Calculated properties

Within r2SCAN ΔSCF on r2SCAN+rVV10 geometries, a C atom (in a molecule with no bond to the surface; bonded to 3 H and C; one of 4 alike) of intact adsorbed Si(OEt)4 on non-crystalline SiO2 carrying 4.1 Si-CH3 terminations per nm² of surface (adsorbed at a surface density of 0.69 × 10¹⁴ per cm²) (remark: not checked against measurements; one small patch, and a learned potential made the glass) is found to have a core-level C 1s binding-energy shift (relative to C bonded to 3 H and C in gaseous Si(OEt)4) of -1.12 eV, an initial-state part of the C 1s shift (relative to C bonded to 3 H and C in gaseous Si(OEt)4) of -0.24 eV and a final-state (screening) part of the C 1s shift (relative to C bonded to 3 H and C in gaseous Si(OEt)4) of -0.88 eV. A C atom (bonded to H, 2 C and Co; one of 5 alike) of intact adsorbed CoCp(CO)2 on (0001) face of ruthenium with 25% of its hcp hollows filled by oxygen in a 2×2 superstructure (adsorbed at a surface density of 0.99 × 10¹⁴ per cm²) was studied in PBEsol ΔSCF on r2SCAN+rVV10 geometries (remark: not checked against measurements), where its core-level C 1s binding-energy shift (relative to C bonded to H, 2 C and Co in gaseous CoCp(CO)2, after adding the adsorbate-free surface's work function) equals -1.07 eV. A C atom (in C6H16NSi; bonded to H, N and 2 C; one of 2 alike) of reacted SiH3(NiPr2) (split into C6H16NSi (on Mo) and H (on Mo)) on bare Mo(110) (coverage 0.89 per nm²) was studied in r2SCAN ΔSCF on r2SCAN+rVV10 geometries (remark: not checked against measurements; other products may be lower; the hole is probably overscreened in this small cell; a charge-transfer final state, so the main line may lie higher), where its core-level C 1s binding-energy shift (relative to C bonded to H, N and 2 C in gaseous SiH3(NiPr2), after adding the adsorbate-free surface's work function) equals -0.68 eV and its final-state (screening) part of the C 1s shift (relative to C bonded to H, N and 2 C in gaseous SiH3(NiPr2), after adding the adsorbate-free surface's work function) equals -1.52 eV. Within HSE06 ΔSCF on r2SCAN+rVV10 geometries, a C atom (bonded to 3 H and Si; C-Si 1.85 Å) of intact adsorbed SiMe3(NHSiMe3) on bare a-InGaZnO4 (adsorbed at a surface density of 0.86 × 10¹⁴ per cm²) (remark: not checked against measurements; one small patch, and a learned potential made the glass; a bond of the surface opens) is found to have a core-level C 1s binding-energy shift (relative to C bonded to 3 H and Si in gaseous SiMe3(NHSiMe3)) of -0.16 eV. Within r2SCAN ΔSCF on r2SCAN+rVV10 geometries, a C atom (in C4F5; bonded to 2 F and C, and to O of the surface) of reacted hexafluorobutadiene (split into C4F5 (on Hf and O) and F (on Hf)) on pristine monoclinic HfO2(-111) (adsorbed at a surface density of 0.76 × 10¹⁴ per cm²) (remark: not checked against measurements; other products may be lower) is found to have a BE(C 1s) − BE(C 1s, C bonded to 2 F and C in C4F6 gas) of 0.48 eV, an initial-state contribution to the C 1s core-level shift relative to C bonded to 2 F and C in gas-phase C4F6 of 1.18 eV and a C 1s BE shift due to final-state effects (ref. C bound to 2 F and C in C4F6 vapour) of -0.70 eV.